Computed values

CoCu2Al3 [P3m1], (11-20) surface, 4.1 Å film / DFT-HSE06 / calculated bandgap 0.00 eV
InGa6As4Sb3 [P1, triclinic], neutral vacant Sb site (site 1 of 3), 28 atoms/cell / r²SCAN+rVV10 / calculated HOMO-LUMO energy gap ΔE_HL 0.000 eV
Mg2CdHgTe4 [P3m1, trigonal], (11-20) facet, 4.6 Å thin film / HISS / calculated bandgap 3.26 eV
KNaSmTaO5 [P4/nmm, tetragonal] / DFT-PBEsol / maximum atom-resolved spin moment 4.994 μB
Ta2WAu [Ama2, orthorhombic] / optB88-vdW / DOS near E_F (about ±0.4 eV) 1.071 states/eV per atom
Ni3Sn-type UPt3, (0001) facet, 5.0 Å thin film / DFT-r2SCAN / work function 4.34 eV
ReCr2O6 [P4_2/mnm, tetragonal], (001) facet, 9.0 Å thin film / HISS / magnetization M 0.78 Bohr magnetons per atom
K2LiCrF6 [Fm-3m], Zn substituting for Cr, 1 in 4 / DFT-PBEsol / total spin magnetic moment of the cell 8 μB / maximum atom-resolved spin moment 2.485 μB
ScNbRuRh [F-43m, cubic] / DFT (LDA) (remark: doubtful: it includes the strain energy of another functional's geometry) / enthalpy of formation -0.54 eV atom⁻¹
Sc8TiC6 [P1], middle pair / DFT-r2SCAN / DOS near E_F (about ±0.4 eV) 0.629 states/eV per atom
La4YAl3O12 [P-1] / DFT-r2SCAN / mean atomic volume 12.0 A^3/atom
GeTe, Se substituting for Te in a sheet, 11.1% Se / DFT-r2SCAN (remark: doubtful) / ionization energy 5.65 eV